Simulation summary

At the PBE+D3(BJ) level, a nanosheet of BiSb3Se2Te4 in Cm, monoclinic (1 layer) shows a mean nearest-neighbour distance of 2.980 Å, a distance between the outermost atomic planes of 7.147 Å, a unit-cell parameter a of 4.192 Å and a cell parameter along the b axis of 7.264 Å. At the PBE+D3(BJ) level, a nanosheet of BiSb3Se4Te2 in Pm, monoclinic (1 layer) shows a mean nearest-neighbour distance of 2.848 Å, a distance between the outermost atomic planes of 7.246 Å, a unit-cell parameter a of 4.108 Å and a cell parameter along the b axis of 7.128 Å. At the PBE+D3(BJ) level, a nanosheet of Sb2SeTe2 in R3m, rhombohedral (3 layers) shows a mean nearest-neighbour distance of 2.948 Å, a distance between the outermost atomic planes of 26.73 Å and a mean spacing of neighbouring layers of 9.750 Å. At the DFT (r2SCAN) level, Cu2GeSe3 (010) in Cc, monoclinic (17.9 Å film) shows a mean nearest-neighbour distance of 2.375 Å, a vertical distance between the film's topmost and bottommost nuclei of 16.26 Å and a smallest interatomic separation of 2.328 Å.